Computed values

| compound | symmetry | theory | remark | ΔE relative to the R3m ordered structure (100% unlike pairs) [meV per atom] |
|---|---|---|---|---|
| monoclinic Bi₂SSeTe | P2/m, #10 | MACE-MPA-0 (machine-learned potential) | doubtful: it includes the strain energy of another functional's geometry | 5.691 |